Simulation summary

indium(III) nitride (F$\bar{4}$3m), [111] axis strained by +2%, remaining dimensions unchanged | DFT (PBE) | ΔE vs. the undeformed cell 4.060 meV/atom | longitudinal stress in uniaxial tension (+) or compression (−) 4.455 GPa